Computed values

According to r2SCAN meta-GGA, an O atom (bonded to 4 Ga; 3.61 Å from the defect) at an O vacancy holding two H (charge 0; as two H on metals; the missing O was bonded to 3 Ga; nearest metals Ga at 1.9 Å, Ga at 1.9 Å, Ga at 2.1 Å, Ga at 3.1 Å and Ga at 3.6 Å) in amorphous In-Ga oxide (In:Ga = 1:5) (remark: not checked against measurements; a learned potential made the glass; with the core hole its sign may differ) has an initial-state chemical shift of the O 1s binding energy from its mean in the defect-free film of 0.47 eV and a ΔE_B(O 1s, initial state) with respect to the same site in the defect-free cell of 0.14 eV.
At the binary-encounter-Bethe (BEB) theory on Hartree-Fock orbitals with an ωB97M-V threshold level, gaseous HfMe (name: methylhafnium) (remark: not checked against measurements; its ionization threshold is unsure) shows a Maxwellian electron-impact ionization rate coefficient at T_e = 2 eV of 2.4e-15 m³/s, a Maxwellian electron-impact ionization rate coefficient at T_e = 3 eV of 1e-14 m³/s and a Maxwellian electron-impact ionization rate coefficient at T_e = 5 eV of 3.6e-14 m³/s.
According to ωB97M-V/C-PCM//B3LYP-D4, Si nitride Si-N scission by H3PO4 (Si(NHSiH3)F2-NHSiH3 cluster, aqueous phase) (with 3 extra explicit water molecules and 1 M etchant, via an associative route) (remark: this method missed its lab check) has a Gibbs energy change from the separated reactants to the first intermediate (adduct) at 25 °C of 30.4 kJ/mol.
According to r2SCAN meta-GGA, an O atom (bonded to 3 Ga; 3.88 Å from the defect) at an O vacancy (charge +2; the missing O was bonded to 3 Ga; nearest metals Ga at 2.4 Å, Ga at 2.7 Å, Ga at 2.8 Å, Ga at 3.0 Å and Ga at 3.0 Å) in Ga2O3 in the amorphous state (remark: such values missed their lab check; a learned potential made the glass) has a C_Q (e²qQ/h) of ¹⁷O of 4.49 MHz and an EFG asymmetry parameter η of 0.13.
According to B2GP-PLYP-D3(BJ)//ωB97X-D3(BJ), the gas-phase dissociative ionization e⁻ + Al(OH)(Me-amd)2 → Al(OH)(Me-amd) + Me-amd⁺ (rearranged) + 2 e⁻ (Me-amd: N,N'-dimethylacetamidinato) (remark: not checked against measurements) has a thermodynamic threshold energy at 0 K of 12.95 eV.
According to DD-r2SCAN, the complex formed by fluorine replacing oxygen and scandium replacing magnesium (FO–ScMg) in MgO (most stable geometry for each charge state) (remark: the spin is unsure; not checked against measurements) has a trap level E_t − E_v (1+/0) of 7.74 eV, a pressure coefficient of the (+1/0) charge transition level with respect to the valence band edge of 30 meV/GPa and a linear pressure coefficient of E_CBM − ε(+1/0) of 35 meV/GPa.
At the r2SCAN meta-GGA level, C interstitial near the nitrided SiO2/4H-SiC interface on the polar faces (2.2 Å into the amorphous SiO2 from interface 2, the C face, (000-1), of 4H-SiC against nitrided SiO2, bonded to 1 O + 1 Si at charge +2, bonded to 1 O + 2 Si at charge -2, Fermi level at the VBM of 4H-SiC, against graphite) (remark: one site in one model; includes a wider rearrangement of the stack; not checked against measurements) shows an E^f (q = +1) of 4.08 eV and an E^f (q = 0) of 4.23 eV.
According to RPBE//rev-vdW-DF2, the reaction Ru(acac)2(CO)2* → Ru(CH3C(O)CC(CH3)O)(acac)(CO)2* + H* on Al-terminated RuAl(100) precovered with 2.5 CH3 per nm² (1.61 nm² cell, acac: acetylacetonate) (remark: the barrier may be far too high, as the path may not begin at the reactant's lowest pose) has an intrinsic activation energy of the surface step, from the adsorbed reactant of 1.54 eV.
According to r2SCAN+rVV10, a C atom (in C2H5Zn; bonded to 2 H, C and Zn) of the adsorbed product of the step ZnEt2 → ZnEt* + Et* on pristine rutile TiO2(110) (adsorption density 0.87 nm⁻²) (remark: the product may have lower forms) has a C–H bond length of 1.09 Å, a carbon–carbon bond length of 1.53 Å, a C–Zn bond length of 1.93 Å and a vertical distance above the highest heavy atom of the adsorbate-free surface of 2.4 Å.
At the DD-RSH-CAM level, Ti on Al's site in Al7BN8 in Cm (an ordered alloy, on the 4b site with 4 N neighbours at a mean 1.90 Å) (remark: less sure for a partly filled d or f shell; a charge may not be stable; the carriers may be the host's own; this method missed its lab check) shows a trap depth E_c − E_t (2-/4-) of 0.11 eV.
According to binary-encounter-Bethe (BEB) theory on G0W0 levels//ωB97X-D3(BJ), gaseous MoH(CO) (name: carbonylhydridomolybdenum) (remark: not checked against measurements) has a peak electron-impact total ionization cross section (TICS) of 9.86 Å² and an incident electron energy at maximum ionization cross section of 70 eV.
According to optB88-vdW on rev-vdW-DF2 geometries, an ordered monolayer of the thiol C6H5F9S (R-SH → RS* + ½ H2, R = 1H,1H,2H,2H-perfluorohexyl) on bare Al(111) (2.42 molecules per nm², 1 per cell) (remark: not checked against measurements; a thicker slab binds a little more weakly) has a SAM formation energy per molecule vs the unfunctionalized surface and gas-phase precursor (negative if exothermic) of -1.78 eV.